* Br2P (P-1, No. 2): rev-vdW-DF2 effective mass of electrons 1.05 m0
* O4Sn2Ti (P4_2/mbc, No. 135), ε = +3% along [110], all other strain components zero: mBEEF effective mass of electrons 1.26 m0
* C18H12N4 (P-1, No. 2), pressurized to 2 GPa: SCC-DFTB+LJ (tight binding) (remark: doubtful) effective mass of electrons 2.85 m0
* O6TeW (Cmmm, No. 65), under biaxial strain of +1.6% in the (100) plane: DFT-PBEsol effective mass of electrons 0.37 m0
* BiRhS (P2_13, No. 198), pressurized to 3 GPa: DFT-PBEsol effective mass of electrons 0.45 m0
* MgO4Sn3 (P4mm, No. 99): revTPSS effective mass of electrons 0.44 m0
* BaHf2O7Zr (C2, No. 5), in the unit cell of BaZrTi2O7: DFT-HSE06 effective mass of electrons 0.49 m0
* Xe (P6_3/mmc, No. 194), pressurized to 6 GPa: SG4 (remark: doubtful) effective mass of electrons 0.47 m0
* Cd5HgS2Te4 (P3m1, No. 156): DFT-HSE06 effective mass of electrons 0.11 m0
* AsFMgO4Pb (C2/c, No. 15): mBJ effective mass of electrons 1.12 m0
* GeO8Pb5 (P-1, No. 2), under biaxial strain of -1% in the (001) plane: vdW-DF-cx (remark: doubtful) effective mass of electrons 1.30 m0
* ordered LuTa0.5Nb0.5N2O (Pm, No. 6): HLE16 (remark: doubtful) effective mass of electrons 3.64 m0
* ordered Hf0.5Ti0.5NiSi (R3m, No. 160): TM effective mass of electrons 0.74 m0
* C6H6In2F2O4 (P-1, No. 2), pressurized to 0.5 GPa: r2SCAN+D3(BJ)-ATM effective mass of electrons 0.95 m0
* BeCd3Se2Te2 (Pmm2, No. 25): rSCAN effective mass of electrons 0.12 m0
* CoH6Rb3 (Fm-3m, No. 225), (111) in-plane biaxial strain of +2.4%, no out-of-plane cell relaxation: DFT-PBEsol effective mass of electrons 0.68 m0